- Co3PtN (space group Pm-3m): r²SCAN magnetic moment 1.12 μB/atom
- Tl2FeCl3F (space group Immm): r2SCAN+U+rVV10 magnetic moment 0.00 μB/atom